DFT results

Formula  Symmetry  Case  Method  Remark  E_form [eV]
In2Ga3Al3Sb8  No. 1  neutral V_Al center (site 1 of 3), 32-atom cell, from the pure elements  r2SCAN+D3(BJ)-ATM  doubtful  2.39
La2Zn2In  No. 127  neutral La_In center, 30-atom cell, from the pure elements  r2SCAN meta-GGA  -  1.59
Fe4Ni3  P-1  neutral Ni vacancy (site 2 of 3), 28-atom cell, Fe-rich  optB88-vdW  doubtful: it includes the strain energy of another functional's geometry  2.07
CaScCu2Ga2  No. 164  neutral Ga_Sc center, 36-atom cell, from the pure elements  r2SCAN meta-GGA  -  1.71